DFT results

When YHfTaO6 [Cc] is calculated with r²SCAN, the net magnetic moment μ is 0.00 μB/atom.